Calculations on gaseous SiI (name: iodosilylidyne radical) with ωB97M-V//ωB97X-D3(BJ) yield a Si 3p AO contribution to the excess-electron MO (optimized anion) of 90 %, an I 5p AO contribution to the excess-electron MO (optimized anion) of 9 % and an rms radius of the anion orbital holding the extra electron after geometry relaxation of 2.0 Å.
Calculations on gaseous SiCl(NHMe) (name: chloro(methylamido)silicon) with ωB97M-V//ωB97X-D3(BJ) yield a Si 3p AO contribution to the excess-electron MO (optimized anion) of 89 %, a Cl 3p AO contribution to the excess-electron MO (optimized anion) of 6 % and an rms radius of the anion orbital holding the extra electron after geometry relaxation of 2.0 Å.
Calculations on gaseous SiPhF2 (name: difluoro(phenyl)silicon) with ωB97M-V//ωB97X-D3(BJ) yield a Si 3p AO contribution to the excess-electron MO (optimized anion) of 42 %, a Si 3s AO contribution to the excess-electron MO (optimized anion) of 28 %, a F 2p AO contribution to the excess-electron MO (optimized anion) of 10 %, a C 2p AO contribution to the excess-electron MO (optimized anion) of 10 %, an excess-electron orbital weight outside the occupied free-atom shells (relaxed anion) of 5 % and an rms radius of the anion orbital holding the extra electron after geometry relaxation of 1.8 Å.
Calculations on gaseous SiMe2(vinyl) (name: dimethyl(vinyl)silicon) with ωB97M-V//ωB97X-D3(BJ) yield a Si 3p AO contribution to the excess-electron MO (optimized anion) of 59 %, a Si 3s AO contribution to the excess-electron MO (optimized anion) of 18 %, a C 2p AO contribution to the excess-electron MO (optimized anion) of 12 %, a H 1s AO contribution to the excess-electron MO (optimized anion) of 6 % and an rms radius of the anion orbital holding the extra electron after geometry relaxation of 2.0 Å.
With ωB97M-V//ωB97X-D3(BJ), we obtain for gaseous Si(nBu)Cl2 (name: butyldichlorosilicon) a Si 3p AO contribution to the excess-electron MO (optimized anion) of 41 %, a Si 3s AO contribution to the excess-electron MO (optimized anion) of 25 %, a Cl 3p AO contribution to the excess-electron MO (optimized anion) of 17 %, a C 2p AO contribution to the excess-electron MO (optimized anion) of 9 % and an rms radius of the anion orbital holding the extra electron after geometry relaxation of 1.9 Å.
Calculations on gaseous Si(iPr)F3 (name: trifluoro(isopropyl)silane) with ωB97M-V//ωB97X-D3(BJ) (remark: the ion is at best metastable) yield a Si 3p AO contribution to the excess-electron MO (optimized anion) of 42 %, a Si 3s AO contribution to the excess-electron MO (optimized anion) of 24 %, a F 2p AO contribution to the excess-electron MO (optimized anion) of 17 %, an excess-electron orbital weight outside the occupied free-atom shells (relaxed anion) of 9 % and an rms radius of the anion orbital holding the extra electron after geometry relaxation of 1.9 Å.
Calculations on gaseous SiH2(iBu) (name: dihydrido(isobutyl)silicon) with ωB97M-V//ωB97X-D3(BJ) yield a Si 3p AO contribution to the excess-electron MO (optimized anion) of 71 %, a Si 3s AO contribution to the excess-electron MO (optimized anion) of 18 %, a H 1s AO contribution to the excess-electron MO (optimized anion) of 5 %, a C 2p AO contribution to the excess-electron MO (optimized anion) of 4 % and an rms radius of the anion orbital holding the extra electron after geometry relaxation of 1.8 Å.
Calculations on gaseous Si(SiMe3)Cl2 (name: dichloro(trimethylsilyl)silicon) with ωB97M-V//ωB97X-D3(BJ) yield a Si 3p AO contribution to the excess-electron MO (optimized anion) of 57 %, a Si 3s AO contribution to the excess-electron MO (optimized anion) of 17 %, a Cl 3p AO contribution to the excess-electron MO (optimized anion) of 16 %, a C 2p AO contribution to the excess-electron MO (optimized anion) of 5 %, an excess-electron orbital weight outside the occupied free-atom shells (relaxed anion) of 4 % and an rms radius of the anion orbital holding the extra electron after geometry relaxation of 2.1 Å.
Calculations on gaseous Si(nPr) (name: propylsilicon) with ωB97M-V//ωB97X-D3(BJ) yield a Si 3p AO contribution to the excess-electron MO (optimized anion) of 96 % and an rms radius of the anion orbital holding the extra electron after geometry relaxation of 2.0 Å.